First-principles data

transition-state theory on r²SCAN on r²SCAN+rVV10 geometries predicts that one N2 molecule in vitreous SiO₂ (remark: not checked against measurements; a learned potential made the glass; uncertain by an order of magnitude or more) has a common logarithm of the infinite-dilution permeability in mol m⁻¹ s⁻¹ Pa⁻¹ at T = 25 °C (median of 5 supercells) of -34.2, a common logarithm of the infinite-dilution permeability in mol m⁻¹ s⁻¹ Pa⁻¹ at T = 200 °C (median of 5 supercells) of -27.1, a common logarithm of the infinite-dilution permeability in mol m⁻¹ s⁻¹ Pa⁻¹ at T = 400 °C (median of 5 supercells) of -23.5 and a common logarithm of the infinite-dilution permeability in mol m⁻¹ s⁻¹ Pa⁻¹ at T = 900 °C (median of 5 supercells) of -19.7. transition-state theory on r²SCAN+rVV10 predicts that one HCl molecule in methyl-terminated OSG (SiCOH) with Me/Si ≈ 0.67 (Si₂₇C₁₈O₄₅H₅₄ cell) (at the migration bottleneck of one glass model, centred 1.39 Å from the nearest atom before gas insertion, tightest contact 1.99 Å from guest H to host O) (remark: not checked against measurements; the glass is a bond-switching model; uncertain by an order of magnitude or more; a real film may be far more permeable) has a log10(P in mol/m/s/Pa) for the given cell, dilute-gas regime, 200 °C of -20.4 and a log10(P in mol/m/s/Pa) for the given cell, dilute-gas regime, 400 °C of -18.8.